Computed values

Formula	Space group	Case	Theory	Remark	Result
tetragonal CuNi<sub>5</sub>Al<sub>2</sub>	I4/mmm, #139	-	EAM (force field)	-	lowest optical phonon at the zone centre (negative if imaginary) 89.43 cm⁻¹
trigonal Nb<sub>3</sub>TeS<sub>5</sub>	P31m, #157	in the unit cell of Zr<sub>3</sub>TeS<sub>5</sub>	HSE06+D3(BJ)	-	calculated band gap 0.00 eV
trigonal Al<sub>3</sub>CoNi	P3m1, #156	-	MS0	-	volume 13.4 Å³/atom
HfV3C3Si	R3m	-	GGA-PBEsol	-	volume 11.0 Å³/atom
tetragonal VRuCoAl	P4mm, #99	-	PET-OMat-S (machine-learned potential)	without LO-TO splitting	highest zone-center phonon 384 cm-1
Pt3Rh2Al	Cmmm	-	HISS	-	volume 14.2 Å³/atom
trigonal Ru<sub>2</sub>IrO<sub>6</sub>	P-3m1, #164	under biaxial strain of -0.8% in the (0001) plane	GGA-PBEsol	-	volume 9.3 Å³/atom
orthorhombic Rb<sub>2</sub>TaNbO<sub>6</sub>	Imm2, #44	[010]–[100] shear strain: +2.25%	GGA-PBEsol	doubtful	hole mass (harmonic mean over directions) 1.585 m_e
HgZn5STe3Se2	Pm	-	r²SCAN	-	volume 26.0 Å³/atom
Ru2Pt3Ag3	Pmm2	-	HSE	doubtful: it includes the strain energy of another functional's geometry	formation energy 0.21 eV/atom
monoclinic AlIn<sub>3</sub>S<sub>4</sub>	C2/m, #12	ordered, space group Cm, 0% unlike pairs	GGA-PBEsol	-	density 4.613 g/cm³; mean distance to the nearest neighbour 2.424 Å; lattice constant a 8.884 Å; lattice constant b 7.750 Å; lattice constant c 11.31 Å; β of the conventional cell 112.6 °
orthorhombic Sc<sub>3</sub>SiS<sub>2</sub>	Immm, #71	under biaxial strain of -0.5% in the (001) plane	HSE	-	volume 18.4 Å³/atom
rhombohedral Cu<sub>3</sub>Tl<sub>2</sub>SeS	R3m, #160	-	GGA-PBEsol	-	density of states within about 0.2 eV of the Fermi level 0.237 states/eV per atom; shear modulus (Hill average) 18.38 GPa; Young's modulus (Hill average) 47.49 GPa; elastic constant C11 61.01 GPa; elastic constant C12 28.81 GPa; elastic constant C13 24.16 GPa
tetragonal YLu<sub>2</sub>Au<sub>3</sub>	P4/mmm, #123	-	PET-OMAD-S (machine-learned potential)	-	bulk modulus 94 GPa
trigonal Ir<sub>2</sub>Ga<sub>2</sub>Ge	P-3m1, #164	-	r²SCAN	-	calculated band gap 0.00 eV
Nb6GaPt	Pm-3	-	GGA-PBEsol	-	volume 16.8 Å³/atom